{"compound": "MnTe4Zn3", "space_group": "P-43m", "method": "r2SCAN+rVV10", "largest site-resolved magnetic moment [μ_B]": 4.34, "saturation magnetic polarisation Js [T]": 0.00, "FM stabilisation energy against the most favourable competing order [meV per magnetic atom]": -12}